Computed values

We ran r²SCAN on BaSrCu$_3$O$_5$ (Amm2, #38) and found that its mean atomic volume is 14.1 Å3/atom.
When Ba$_3$AsCl$_3$ (Pm$\bar{3}$m, #221) is calculated with HSEsol, the computed direct band gap is 1.572 eV.
When Zr$_2$Co (I4/mmm, #139) is calculated with N12, the magnetic moment per atom is 0.16 Bohr magnetons per atom.
We ran PET-MAD-S 1.6 (machine-learned potential) on VWRh$_6$ (P4/mmm, #123) and found that its elastic tensor component C$_{44}$ is 172.6 GPa, its Voigt-Reuss-Hill Poisson ratio ν$_{VRH}$ is 0.259, its longitudinal acoustic velocity (polycrystalline average) is 5.852 km/s, its transverse acoustic velocity v$_T$ in polycrystalline form is 3.339 km/s and its Θ$_D$ (elastic) is 461.0 K.
We ran LDA on LiCa$_2$NS (P4/mmm, #123) (remark: without LO-TO splitting) and found that its ω$_{max}$(Γ) is 707 cm-1.
When SrCa$_3$O$_4$ (P$\bar{4}$3m, #215) is calculated with PBEsol, the Voigt–Reuss–Hill shear modulus is 17.97 GPa, the E$_{Hill}$ is 50.04 GPa, the highest Γ-point phonon frequency of the simulation cell is 444.2 cm-1, the ΔH$_{mix}$ relative to CaO (F$\bar{4}$3m) and SrO (F$\bar{4}$3m) is 10.24 meV per atom, the Voigt-Reuss-Hill Poisson ratio ν$_{VRH}$ is 0.392 and the longitudinal acoustic velocity (polycrystalline average) is 5.724 km/s.
When Li$_2$BaCaSbAs (C2/m, #12) is calculated with MACE-MPA-0 (machine-learned potential), the Voigt–Reuss–Hill shear modulus is 25.64 GPa, the E$_{Hill}$ is 62.43 GPa, the highest Γ-point phonon frequency of the simulation cell is 366.5 cm-1, the ΔH$_{mix}$ relative to Li$_2$BaCaAs$_2$ (P$\bar{3}$m1) and Li$_2$BaCaSb$_2$ (P$\bar{3}$m1) is 15.17 meV per atom, the Voigt-Reuss-Hill Poisson ratio ν$_{VRH}$ is 0.217 and the longitudinal acoustic velocity (polycrystalline average) is 4.132 km/s.
We ran TASK on Li$_2$LaRhO$_4$ (P2/m, #10) (remark: doubtful) and found that its CBM effective mass is 2.51 m0.